Simulation summary

W replacing Ga in beta-Ga2O3 (octahedral Ga site, charge +2, 1 unpaired electron) was studied in PBEsol, where its on-site spring constant k_min of tungsten in the most compliant direction equals 28.7 eV/Å², its intermediate principal on-site spring constant k_mid of tungsten equals 34.2 eV/Å² and its on-site force constant of W along the stiffest direction equals 42.4 eV/Å².